Formula, Space group, Functional, Remark, "Energy of mixing ΔE_mix (reference states: NaAlO2 and AgAlO2, both in space group R-3m) [meV/atom]"
Na2AgAl3O6, C2/m, GGA-PBE, doubtful: it includes the strain energy of another functional's geometry, 28.96